Computed values

Calculations on Cs2FeCdC6N6 (space group Fm-3m) (at 4 GPa) with M11 yield a computed lowest direct band-gap energy E$_{dir}$ of 10.55 eV.
With PBEsol, we obtain for Al$_3$GaP$_2$Sb$_2$ (space group C2) a direction-averaged hole mass m$_h$ (harmonic mean) of 0.251 m0, a shear modulus (VRH average) of 37.21 GPa, a Young's modulus (Voigt–Reuss–Hill average) of 94.37 GPa, a maximum phonon frequency at Γ (simulation cell) of 420.6 cm-1, an E$_{mix}$ (ref. Al$_2$PSb and Ga$_2$PSb, both I$\bar{4}$2d) of 2.595 meV/atom and a Hill-averaged Poisson ratio of 0.268.
Calculations on ZrTiAg (space group P4/nmm) with HSE06 yield a N(E) within ~0.2 eV of E$_F$ of 0.425 states/eV per atom, a shear modulus (VRH average) of 48.30 GPa, a Young's modulus (Voigt–Reuss–Hill average) of 126.4 GPa, a single-crystal elastic constant C11 of 180.1 GPa, a single-crystal elastic constant C12 of 56.32 GPa and a single-crystal elastic constant C13 of 94.21 GPa.
Calculations on VRuIrPt (space group Pmmm) with MACE-MPA-0 (machine-learned potential) yield a shear modulus (VRH average) of 180.1 GPa, a Young's modulus (Voigt–Reuss–Hill average) of 451.6 GPa, a Hill-averaged Poisson ratio of 0.254, a longitudinal sound speed in the polycrystalline material of 5.896 km s⁻¹, a shear sound speed (polycrystalline) of 3.386 km s⁻¹ and a Debye temperature from elastic constants of 461.8 K.
Calculations on Cu2HgSnSeSTe2 (space group P1) with HSE06 yield a cell volume per atom of 27 Å^3/atom.
With r2SCAN+SOC, we obtain for Zr$_2$MoC (space group P$\bar{6}$m2) a N(E) within ~0.2 eV of E$_F$ of 0.905 states/eV per atom.
Calculations on LaAuSi (space group Pmma) with PET-OMAD-S (machine-learned potential) (remark: without LO-TO splitting) yield a highest-frequency Γ mode without LO–TO splitting of 356 cm-1.
Calculations on CaMgPb (space group P4/nmm) (under 2 GPa pressure) with rMS-RPBEl yield a cell volume per atom of 28 Å^3/atom.